Computed values

According to r²SCAN+rVV10, polar orthorhombic (Pca21) ZrO2 ((101) film at -3% biaxial strain, single domain, axis 1 the long one and 3 along the polarization as counted from fluorite) (remark: not checked against measurements) has a C11 of 434 GPa, a C22 of 361 GPa, a C33 of 368 GPa, a C23 of 129 GPa, a C13 of 134 GPa and a C12 of 193 GPa.

At the r²SCAN+rVV10 level, polar orthorhombic (Pca21) ZrO2 with Sm on 18.8% of the cation sites and compensating vacancies on 4.69% of the O sites (stress-free, one quasi-random Zr26Sm6O61 cell, single domain, axis 1 the long one and 3 along the polarization as counted from fluorite) (remark: not checked against measurements; the polar phase is strongly distorted) shows a C11 of 303 GPa, a C22 of 369 GPa, a C33 of 360 GPa, a C23 of 131 GPa, a C13 of 93 GPa and a C12 of 122 GPa.

At the r²SCAN+rVV10 level, wurtzite AlN doped with 16.7% Y on the cation sites ((0001) film at -3% biaxial strain, one quasi-random Al40Y8N48 cell, single domain) (remark: not checked against measurements) shows a C11 of 349 GPa, a C12 of 169 GPa, a C13 of 127 GPa, a C33 of 352 GPa and a C44 of 78 GPa.

At the DFT-HSE06 level, magnesium- and hafnium-codoped wurtzite Al0.67Sc0.33N, with 2.08% and 2.08% of cation sites occupied, respectively (stress-free, one quasi-random Al30Sc16HfMgN48 cell, single domain) (remark: not checked against measurements) shows a C11 of 308 GPa, a C12 of 149 GPa, a C13 of 133 GPa, a C33 of 198 GPa and a C44 of 104 GPa.

At the DFT (LDA) level, polar orthorhombic (Pca21) ZrO2 with La on 6.25% of the cation sites and compensating vacancies on 1.56% of the O sites ((001) film at -3% biaxial strain, one quasi-random Zr30La2O63 cell, single domain, axis 1 the long one and 3 along the polarization as counted from fluorite) (remark: not checked against measurements) shows a C11 of 401 GPa, a C22 of 343 GPa, a C33 of 391 GPa, a C23 of 153 GPa, a C13 of 159 GPa and a C12 of 191 GPa.

According to DFT-PBEsol, polar o-ZrO2 co-doped on the cation sublattice with Gd (3.12%) and Nb (3.12%) (stress-free, one quasi-random Zr30GdNbO64 cell, single domain, axis 1 the long one and 3 along the polarization as counted from fluorite) (remark: not checked against measurements) has a C11 of 353 GPa, a C22 of 369 GPa, a C33 of 355 GPa, a C23 of 124 GPa, a C13 of 109 GPa and a C12 of 141 GPa.

At the r²SCAN+rVV10 level, polar orthorhombic (Pca21) ZrO2 with Ba on 9.38% of the cation sites and compensating vacancies on 4.69% of the O sites (stress-free, one quasi-random Zr29Ba3O61 cell, single domain, axis 1 the long one and 3 along the polarization as counted from fluorite) (remark: not checked against measurements; the polar phase is strongly distorted) shows a C11 of 278 GPa, a C22 of 307 GPa, a C33 of 328 GPa, a C23 of 112 GPa, a C13 of 101 GPa and a C12 of 112 GPa.

At the DFT (LDA) level, zinc- and tantalum-codoped wurtzite GaN, with 16.7% and 8.33% of cation sites occupied, respectively (stress-free, one quasi-random Ga36Zn8Ta4N48 cell, single domain) (remark: not checked against measurements) shows a C11 of 323 GPa, a C12 of 138 GPa, a C13 of 109 GPa, a C33 of 347 GPa and a C44 of 81 GPa.

At the DFT-PBEsol level, Ce-alloyed polar Pca2₁ Hf0.5Zr0.5O2 with Ce on 6.25% of cation sites ((001) film at 0% biaxial strain, one quasi-random Hf15Zr15Ce2O64 cell, single domain, axis 1 the long one and 3 along the polarization as counted from fluorite) (remark: not checked against measurements) shows a C11 of 365 GPa, a C22 of 380 GPa, a C33 of 370 GPa, a C23 of 131 GPa, a C13 of 117 GPa and a C12 of 149 GPa.

According to r²SCAN+rVV10, magnesium- and zirconium-codoped wurtzite GaN, with 16.7% and 16.7% of cation sites occupied, respectively ((0001) film at -2% biaxial strain, one quasi-random Ga32Mg8Zr8N48 cell, single domain) (remark: not checked against measurements) has a C11 of 300 GPa, a C12 of 150 GPa, a C13 of 118 GPa, a C33 of 290 GPa and a C44 of 68 GPa.

According to DFT-PBEsol, wurtzite GaN doped with 8.33% Yb on the cation sites (stress-free, one quasi-random Ga44Yb4N48 cell, single domain) (remark: not checked against measurements) has a C11 of 310 GPa, a C12 of 129 GPa, a C13 of 104 GPa, a C33 of 320 GPa and a C44 of 83 GPa.

At the DFT-PBEsol level, polar orthorhombic (Pca21) ZrO2 with Y on 6.25% of the cation sites and F on 3.12% of the anion sites (stress-free, one quasi-random Zr30Y2O62F2 cell, single domain, axis 1 the long one and 3 along the polarization as counted from fluorite) (remark: not checked against measurements) shows a C11 of 352 GPa, a C22 of 365 GPa, a C33 of 356 GPa, a C23 of 125 GPa, a C13 of 109 GPa and a C12 of 141 GPa.

At the DFT-r2SCAN level, Hf0.75Zr0.25O2 in the polar orthorhombic phase (space group Pca2_1, No. 29) with uncompensated V_O on 1.56% of O sites (stress-free, one quasi-random Hf24Zr8O63 cell, single domain, axis 1 the long one and 3 along the polarization as counted from fluorite) (remark: not checked against measurements) shows a C11 of 377 GPa, a C22 of 402 GPa, a C33 of 387 GPa, a C23 of 128 GPa, a C13 of 109 GPa and a C12 of 146 GPa.

At the DFT-PBEsol level, polar o-ZrO2 co-doped on the cation sublattice with Y (12.5%) and W (6.25%) (stress-free, one quasi-random Zr26Y4W2O64 cell, single domain, axis 1 the long one and 3 along the polarization as counted from fluorite) (remark: not checked against measurements) shows a C11 of 309 GPa, a C22 of 338 GPa, a C33 of 338 GPa, a C23 of 115 GPa, a C13 of 96 GPa and a C12 of 119 GPa.

According to DFT-r2SCAN, polar orthorhombic (Pca21) ZrO2 with Al on 9.38% of the cation sites and V on 9.38% of the cation sites (stress-free, one quasi-random Zr26Al3V3O64 cell, single domain, axis 1 the long one and 3 along the polarization as counted from fluorite) (remark: not checked against measurements; the polar phase is strongly distorted) has a C11 of 134 GPa, a C22 of 329 GPa, a C33 of 330 GPa, a C23 of 128 GPa, a C13 of 45 GPa and a C12 of 72 GPa.

According to DFT-r2SCAN, Ge-alloyed polar Pca2₁ Hf0.5Zr0.5O2 with Ge on 6.25% of cation sites ((111) film at +2% biaxial strain, one quasi-random Hf15Zr15Ge2O64 cell, single domain, axis 1 the long one and 3 along the polarization as counted from fluorite) (remark: not checked against measurements) has a C11 of 109 GPa, a C22 of 325 GPa, a C33 of 322 GPa, a C23 of 86 GPa, a C13 of -16 GPa and a C12 of 25 GPa.

According to DFT-PBEsol, polar orthorhombic (Pca21) Hf0.5Zr0.5O2 with Lu on 6.25% of the cation sites and compensating vacancies on 1.56% of the O sites ((111) film at +2% biaxial strain, one quasi-random Hf15Zr15Lu2O63 cell, single domain, axis 1 the long one and 3 along the polarization as counted from fluorite) (remark: not checked against measurements) has a C11 of 299 GPa, a C22 of 358 GPa, a C33 of 360 GPa, a C23 of 113 GPa, a C13 of 86 GPa and a C12 of 111 GPa.

According to DFT-HSE06, wurtzite AlN doped with 4.17% Nd on the cation sites (stress-free, one quasi-random Al46Nd2N48 cell, single domain) (remark: not checked against measurements) has a C11 of 374 GPa, a C12 of 138 GPa, a C13 of 111 GPa, a C33 of 356 GPa and a C44 of 111 GPa.

According to DFT-PBEsol, ZrO2 (polar orthorhombic, Pca2_1) co-doped with La on 12.5% and Si on 6.25% of cation sites, with charge-compensating vacancies on 3.12% of the O sublattice (stress-free, one quasi-random Zr26La4Si2O62 cell, single domain, axis 1 the long one and 3 along the polarization as counted from fluorite) (remark: not checked against measurements; the polar phase is strongly distorted) has a C11 of 250 GPa, a C22 of 297 GPa, a C33 of 283 GPa, a C23 of 105 GPa, a C13 of 85 GPa and a C12 of 107 GPa.

According to DFT-HSE06, wurtzite AlN with Hf on 2.08% of the cation sites and C on 2.08% of the anion sites (stress-free, one quasi-random Al47HfCN47 cell, single domain) (remark: not checked against measurements) has a C11 of 399 GPa, a C12 of 144 GPa, a C13 of 110 GPa, a C33 of 366 GPa and a C44 of 123 GPa.

At the DFT-r2SCAN level, magnesium- and tantalum-codoped wurtzite AlN, with 25% and 12.5% of cation sites occupied, respectively ((0001) film at +3% biaxial strain, one quasi-random Al30Mg12Ta6N48 cell, single domain) (remark: not checked against measurements) shows a C11 of 272 GPa, a C12 of 101 GPa, a C13 of 111 GPa, a C33 of 139 GPa and a C44 of 111 GPa.

At the DFT-PBEsol level, polar orthorhombic (Pca21) HfO2 with Ce on 3.12% of the cation sites (stress-free, one quasi-random Hf31CeO64 cell, single domain, axis 1 the long one and 3 along the polarization as counted from fluorite) (remark: not checked against measurements) shows a C11 of 386 GPa, a C22 of 396 GPa, a C33 of 385 GPa, a C23 of 132 GPa, a C13 of 119 GPa and a C12 of 153 GPa.

According to DFT-HSE06, wurtzite ZnO with Mg on 75% of the cation sites (stress-free, one quasi-random Mg36Zn12O48 cell, single domain) (remark: not checked against measurements) has a C11 of 206 GPa, a C12 of 107 GPa, a C13 of 97 GPa, a C33 of 162 GPa and a C44 of 56 GPa.

According to DFT-PBEsol, Y-doped polar orthorhombic (Pca2_1) ZrO2 with Y on 6.25% of cation sites, compensating vacancies on 1.56% and uncompensated vacancies on 1.56% of the O sites (stress-free, one quasi-random Zr30Y2O62 cell, single domain, axis 1 the long one and 3 along the polarization as counted from fluorite) (remark: not checked against measurements) has a C11 of 339 GPa, a C22 of 355 GPa, a C33 of 348 GPa, a C23 of 123 GPa, a C13 of 114 GPa and a C12 of 142 GPa.